Calculated properties

- V2WMo2 (R-3m), (0001) surface, 8.9 Å film: HSE06 calculated band gap 0.0 eV
- Ga6AlSb7 (Cm), Ge-for-Ga substitution (site 2 of 6), 1-in-18 replacement: MACE-MPA-0 (machine-learned potential) substitution energy 0.8 eV
- VW8Mo4 (R-3m), (10-11) facet, t_film = 11.4 Å: HSE06 work function 4.0 eV
- SrIn2N2 (P63/mmc), (11-20) facet, t_film = 7.0 Å: HSE06 ionization potential 3.6 eV